With PET-OMat-S (machine-learned potential), we obtain for WSiC₂ in P3m1, No. 156 (P3m1 ordered phase, 25% dissimilar pairs) a volume of 12 Å³ per atom.

Calculations on MnTi₂S₂Se₂ in C2/m, No. 12 with PBEsol yield a formation energy of -1.2 eV per atom.

With PBE, we obtain for VO₂ in P4₂/mnm, No. 136 (in the SnO₂ lattice) a density of states within about 0.2 eV of the Fermi level of 1.081 states/eV per atom, a spin polarisation near the Fermi level of 100 % and a largest spin moment on one atom of 1.029 μB.

With PET-MAD-S 1.6 (machine-learned potential), we obtain for Al₂GaP₃ in Imm2, No. 44 a volume of 20 Å³ per atom.

With PBE, we obtain for ordered W₀.₅Mo₀.₅O₃ in P2₁/m, No. 11 ((001) plane strained biaxially by +2%) a longest distance from Mo to its first shell of neighbours of 1.919 Å and a strain normal to the (001) plane of -1.621 %.

With PBEsol, we obtain for ScIn4GaN6 in C2/m (-0.8% biaxial strain in the (001) plane) an electron effective mass of 0.11 electron masses.

Calculations on ZnS in P6₃/mmc, No. 194 with LDA yield a bulk modulus of 109 GPa. In the lab, ZnS (zincblende, F-43m) shows a bulk modulus of 75 GPa.

Calculations on MnPtGa in P6₃/mmc, No. 194 (-0.5% uniaxial strain parallel to [1-100]) with PBEsol yield a density of states within about 0.2 eV of the Fermi level of 0.576 states/eV per atom, a spin polarisation near the Fermi level of -31.16 %, a largest spin moment on one atom of 3.264 μB, an energy relative to the unstrained cell of 0.177 meV/atom and a uniaxial stress, positive in tension of -0.782 GPa.

With PET-OMat-S (machine-learned potential), we obtain for MgInAlO₄ in R3m, No. 160 (external pressure of 2 GPa) a volume of 11 Å³ per atom.

With PET-OMat-S (machine-learned potential), we obtain for Fe₃CoMnNi in P4mm, No. 99 (+1.2% shear, axes [001] and [110]) an energy relative to the unstrained cell of 3.555 meV/atom and a shear stress of 1.829 GPa.

With PBE+SOC, we obtain for MgS in Fm-3m, No. 225 (in the MgSe lattice) a Poisson's ratio (Hill average) of 0.185, a longitudinal speed of sound in a polycrystal of 5.791 km/s, a transverse speed of sound in a polycrystal of 3.599 km/s and an elastic Debye temperature of 429.1 K.

Calculations on Re2MoO9 in P4/mmm with r2SCAN yield a volume of 13 Å³ per atom.

Calculations on BaSrMn₂O₅ in Pmc2₁, No. 26 (antiferromagnetic order between adjacent (010) planes) with PBE yield a largest spin moment on one atom of 3.327 μB and an energy relative to the ferromagnetic start of -8.42 meV per Mn atom.

Calculations on MnPtNi₂ in Pmmm, No. 47 with MACE-MPA-0 (machine-learned potential) yield a formation energy of -0.1 eV per atom.

With PBE, we obtain for GaAl3 in C2/m (+1.5% biaxial strain in the (001) plane) a longest distance from Al to its first shell of neighbours of 2.980 Å and a strain normal to the (001) plane of -1.255 %.

With PBE, we obtain for IrNi₃Ge₂Si₂ in Pm, No. 6 ((001) plane strained biaxially by +1%) a lattice constant a of 5.400 Å, a lattice constant b of 3.474 Å, a lattice constant c of 5.862 Å, a density of 8.604 g/cm³, a mean distance to the nearest neighbour of 2.351 Å and a shortest distance from Si to its first shell of neighbours of 2.301 Å.